Computed values

Ba18Sr35HgO54 (#1) | r2SCAN meta-GGA | net magnetic moment 0.0 μB/atom